{"compound": "KPtF6", "system": "(11-20) film, about 7 Å thick, with Cl for the outermost F", "method": "TASK", "work function Φ [eV]": 7.36}
{"compound": "ScMnCo2C", "space_group": "P4/mmm", "method": "r2SCAN meta-GGA", "density of states within about 0.4 eV of the Fermi energy [states/eV per atom]": 0.661, "spin polarization near E_F [%]": -5.80, "maximum local spin moment [μB]": 2.303}